First-principles data

crystal  symmetry  case  method  strain averaged over the two transverse directions [%]
Mg7Zn  P-6m2  -1% uniaxial strain along [1-100]  PBEsol  0.223
Pd6AuCu  P4/mmm  -2.4% uniaxial strain along [001]  r2SCAN  1.062